Calculated properties

At the rev-vdW-DF2 level, AlGaPbBr6 [R3] (+0.5% uniaxial strain along [11-20]) shows a m_e* of 0.46 m_0.
At the HSE06 level, MgSiN2 [Cm] (remark: doubtful) shows a m_e* of 0.48 m_0.
According to AK13, Ga2AlB2As5 [Cm, No. 8] (+0.5% biaxial strain in the (010) plane) (remark: doubtful) has a m_e* of 0.28 m_0.
According to PBEsol, MgIn2HfO6 (magnesium indium hafnium oxide) [R-3, No. 148] (-1.5% uniaxial strain along [1-100], other dimensions held) has a m_e* of 0.33 m_0.
According to MS2, Ba2CdO3 (barium cadmium oxide) [I4/mmm, No. 139] (on the lattice of Sr2CdO3) (remark: doubtful) has a m_e* of 0.55 m_0.
At the PBEsol level, hexagonal dilithium peroxide [P63/mmc, No. 194] (+0.75% uniaxial strain along [1-100]) shows a m_e* of 0.90 m_0.
According to PBEsol, post-perovskite CaPtO3 (+0.75% shear strain between [100] and [010]) (remark: doubtful: the differences between the cells may be largely numerical noise or rounding) has a m_e* of 1.03 m_0.
At the GLLB-SC level, PbCdSe2 [P63mc] (-4.5% uniaxial strain along [11-20], other dimensions held) shows a m_e* of 0.29 m_0.
At the LDA level, C4H10S [P1] shows a m_e* of 0.89 m_0.
According to r2SCAN, BaSr2O3 (barium strontium oxide) [C2/m, No. 12] (remark: doubtful) has a m_e* of 0.52 m_0.
According to r²SCAN+rVV10, Y2CrAlO6 (yttrium chromium aluminum oxide) [P4/mmm, No. 123] (remark: not the ground state) has a m_e* of 0.49 m_0.
According to optB88-vdW, PbFBr [C2/m, No. 12] has a m_e* of 0.76 m_0.
At the HSE06 level, ordered AgZnAl0.5Ga0.5Se3 [P1, No. 1] (-4.5% uniaxial strain along [010]) shows a m_e* of 0.14 m_0.
According to PBEsol, Rb2CaSe2O8 [R-3m, No. 166] has a m_e* of 0.50 m_0.
According to PBEsol, InAl2As2Sb [Cm] has a m_e* of 0.06 m_0.
According to PBEsol, Cs6AgAuS2 (cesium silver gold sulfide) [P-6m2, No. 187] has a m_e* of 0.55 m_0.